First-principles data

Compound  Space group  Method  Remark  Mixing enthalpy with respect to P2 SnSiO4 and P2 SnGeO4 [meV atom⁻¹]
Sn3Si2GeO12  P2, No. 3  rigid-ion Morse (force field)  doubtful: the cell and its end members may not have kept one structure  0.210